Computed values

When RuTeSe (P2/m) is calculated with HSEsol, the calculated energy gap is 0.5 eV.

We ran TPSS on Cs2BaO2 (P-1) and found that its calculated energy gap is 1.5 eV.

When Na5PO4Te (P4/nmm) (on the lattice of Ag5PO4Te) is calculated with HSE06, the calculated energy gap is 4.2 eV.

We ran HSE06 on Hg2BeTe3 (P-3m1) and found that its calculated energy gap is 0.0 eV.

When TaCoSi (F-43m) is calculated with N12-SX, the calculated energy gap is 1.8 eV.

When InAlNSb (P21/m) is calculated with PBEsol, the calculated energy gap is 0.0 eV.

When Zn2OCl2 (Fddd) (+0.5% uniaxial deformation along [001]) is calculated with HSE06, the calculated energy gap is 3.9 eV.

We ran HSE06 on Ag2ZnSiS2Te2 (Pm) and found that its calculated energy gap is 0.7 eV.

When RuCo2NiSi2 (P3m1) is calculated with PBEsol+DMFT, the calculated energy gap is 0.0 eV.

When Ti3Cr5 (Im-3m) is calculated with r²SCAN (remark: doubtful), the calculated energy gap is 0.0 eV.

When PtAl4Si (P4/mmm) is calculated with BEEF-vdW, the calculated energy gap is 0.0 eV.

We ran LDA on Na2MnSnS4 (I-4) and found that its calculated energy gap is 0.7 eV. Experiment gives NaSn0.5Mn0.5S2 (alloy, trigonal, R-3m) a band gap of 0.7 eV.